r²SCAN predicts that the (01-12) surface of Ni3S2 [R32] (ending in half a plane of Ni over Ni and 2 S) has a surface energy γ̄ (mean of top and bottom surfaces) of 1.00 J m-2 and an isotropic part of the mean tensile surface stress of -0.3 N/m.